DFT results

We ran PBEsol on silicon on the aluminum site in Zr2VAl3 in No. 166 (1 in every 12 substituted) and found that its DOS within ~0.4 eV of EF is 0.884 states/eV per atom. We ran r2SCAN on a neutral ruthenium-on-hafnium antisite defect in Hf2MoRu in No. 123 (32 atoms per supercell, pure elements as reference) and found that its defect formation enthalpy ΔHf is 1.0 eV. We ran PBEsol on lead on the strontium site in BaSrMnO4 in No. 107 (1 in every 4 substituted) and found that its total spin magnetic moment of the cell is 0.000 μ_B and its max. atomic spin moment ms is 2.374 μ_B. We ran HSE06 on a neutral sulfur-on-selenium antisite defect (site 2 of 5) in a sheet of NbMo2SSe5 (supercell size: 27 atoms) and found that its workfunction is 5.7 eV. When Ge substituting for Ga (next to 1 As and 3 Sb) in InGa3As3Sb in P3m1 (1 in 12) is calculated with r2SCAN, the theoretical electronic gap between occupied and empty levels is 0.000 eV. When a neutral vacancy on the niobium sublattice in ZrNbTe4 in No. 12 (supercell size: 36 atoms) is calculated with r2SCAN, the DOS within ~0.4 eV of EF is 0.480 states/eV per atom. When Mg4Sn3 in No. 71 is calculated with vdW-DF2, the theoretical Eg is 0.0 eV. We ran LDA on a (110)-oriented ordered Mg0.5Zn0.5SiO3 surface in No. 15 (film 12.9 angstroms in thickness) and found that its ionization potential (IP) is 7.1 eV. When silicon on the arsenic site (next to 6 Rh and 3 Sc) in ScRhAs in No. 157 (1 in every 9 substituted) is calculated with r2SCAN, the DOS within ~0.4 eV of EF is 0.594 states/eV per atom. We ran r2SCAN on titanium on the aluminum site in L21 NbRu2Al (1 in every 8 substituted) and found that its cell parameter a is 6.165 Å, its doped-site bond distance d_avg, averaged over the 8 nearest neighbours is 2.655 Å and its ΔV/V (per-atom volumes) is 0.419 %. We ran TASK on chlorine on the oxygen site (next to 2 Al, 1 Fe and 1 Mg) in MgFeAlO4 in No. 74 (1 in every 16 substituted) (remark: doubtful) and found that its total spin magnetic moment of the cell is 0.040 μ_B and its max. atomic spin moment ms is 4.168 μ_B. We ran r2SCAN+SOC on a (100)-oriented MgPt5Ag2 surface in No. 139 (film 5.9 angstroms in thickness) (remark: doubtful: it includes the strain energy of another functional's geometry) and found that its surface energy is 1.8 J m⁻².